Calculated properties

r2SCAN predicts that InZnTi<sub>4</sub>O<sub>2</sub> in P-6m2, #187 has an In NQCC (absolute value) of 372 MHz, a highest In NQR frequency of 62.0 MHz, an electric field gradient V<sub>zz</sub> at O of -0.74 ×10²¹ V/m², an O quadrupolar asymmetry parameter η<sub>Q</sub> of 0.00, an O NQCC (absolute value) of 0.459 MHz and a highest O NQR frequency of 0.138 MHz.
r2SCAN predicts that VTi<sub>2</sub>Na<sub>3</sub>Se<sub>6</sub> in C2/m, #12 has a V NQCC (absolute value) of 3.88 MHz and a highest V NQR frequency of 0.829 MHz.
r2SCAN predicts that LaTiNbIr2 in I-4m2 has a Ti NQCC (absolute value) of 28.1 MHz, a highest Ti NQR frequency of 6.03 MHz, an electric field gradient V<sub>zz</sub> at Nb of 8.63 ×10²¹ V/m², a Nb quadrupolar asymmetry parameter η<sub>Q</sub> of 0.00, a Nb NQCC (absolute value) of 66.8 MHz and a highest Nb NQR frequency of 11.1 MHz.
r²SCAN+rVV10 predicts that C<sub>10</sub>H<sub>8</sub>CaO<sub>11</sub>Zn in P2/c, #13 has a Zn NQCC (absolute value) of 3.27 MHz and a highest Zn NQR frequency of 0.930 MHz.
r²SCAN+rVV10 predicts that C<sub>10</sub>H<sub>8</sub>CdCl<sub>2</sub>I<sub>2</sub>N<sub>2</sub> in P2<sub>1</sub>/c, #14 has a Cl NQCC (absolute value) of 70.8 MHz and a highest Cl NQR frequency of 35.4 MHz.
r2SCAN gives BiY<sub>6</sub>P<sub>3</sub>S<sub>2</sub> in C2/m, #12 a S NQCC (absolute value) of 1.26 MHz and a highest S NQR frequency of 0.634 MHz.
r2SCAN gives BeLi<sub>2</sub>B<sub>2</sub>O<sub>5</sub> in C2/c, #15 a Be NQCC (absolute value) of 0.119 MHz, a highest Be NQR frequency of 0.067 MHz, an electric field gradient V<sub>zz</sub> at B of 2.71 ×10²¹ V/m², a B quadrupolar asymmetry parameter η<sub>Q</sub> of 0.45, a B NQCC (absolute value) of 2.66 MHz and a highest B NQR frequency of 1.37 MHz.
r2SCAN gives Pd<sub>4</sub>LaAs<sub>2</sub> in Cmmm, #65 an As NQCC (absolute value) of 120 MHz and a highest As NQR frequency of 60.2 MHz.
r²SCAN+rVV10 predicts that Bi<sub>2</sub>TlKCs<sub>2</sub> in Ibam, #72 has a K NQCC (absolute value) of 2.64 MHz, a highest K NQR frequency of 1.36 MHz, an electric field gradient V<sub>zz</sub> at Tl of 2.97 ×10²¹ V/m², a Tl quadrupolar asymmetry parameter η<sub>Q</sub> of 0.62, an electric field gradient V<sub>zz</sub> at Bi of -74.7 ×10²¹ V/m² and a Bi quadrupolar asymmetry parameter η<sub>Q</sub> of 0.12.
r2SCAN gives MnTiGe in P-62m, #189 a Mn NQCC (absolute value) of 9.66 MHz and a highest Mn NQR frequency of 2.84 MHz.
r2SCAN predicts that Sr2Cu2Sn in Immm has a Cu NQCC (absolute value) of 42.7 MHz, a highest Cu NQR frequency of 21.3 MHz, an electric field gradient V<sub>zz</sub> at Sn of 2.28 ×10²¹ V/m² and a Sn quadrupolar asymmetry parameter η<sub>Q</sub> of 0.31.
r²SCAN+U predicts that CaFeTi2O6 in P42/nmc has a Ti NQCC (absolute value) of 14.7 MHz and a highest Ti NQR frequency of 3.05 MHz.
r2SCAN gives HfCo4Sn6 in I-42m a Co NQCC (absolute value) of 22.2 MHz and a highest Co NQR frequency of 4.76 MHz.
r2SCAN predicts that AlNi<sub>2</sub>La<sub>2</sub> in P4/mbm, #127 has a Ni NQCC (absolute value) of 24.4 MHz, a highest Ni NQR frequency of 12.4 MHz, an electric field gradient V<sub>zz</sub> at Al of 0.97 ×10²¹ V/m², an Al quadrupolar asymmetry parameter η<sub>Q</sub> of 0.00, an Al NQCC (absolute value) of 3.44 MHz and a highest Al NQR frequency of 1.03 MHz.
r2SCAN predicts that ZnIr<sub>2</sub>La<sub>2</sub> in C2/c, #15 has a Zn NQCC (absolute value) of 24.8 MHz and a highest Zn NQR frequency of 7.29 MHz.
r2SCAN gives GaBaGe in P-6m2, #187 a Ga NQCC (absolute value) of 6.37 MHz, a highest Ga NQR frequency of 3.18 MHz, an electric field gradient V<sub>zz</sub> at Ge of -6.01 ×10²¹ V/m², a Ge quadrupolar asymmetry parameter η<sub>Q</sub> of 0.00, a Ge NQCC (absolute value) of 28.5 MHz and a highest Ge NQR frequency of 4.75 MHz.